Simulation summary

Formula; Symmetry; Method; Remark; Mixing enthalpy with respect to P21/m SnMoSe4 and P21/m SnMoS4 [meV per atom]
Mo2SSe7Sn2; No. 6; PBE+D3(BJ); doubtful: the cell and its end members may not have kept one structure; 21.23